| compound | space group | system | functional | mean atomic volume [Å³ per atom] |
|---|---|---|---|---|
| Hf2Zr3O10 | R-3m | (0001) biaxial strain, ε = +2% | SevenNet-l3i5 (machine-learned potential) | 11.4 |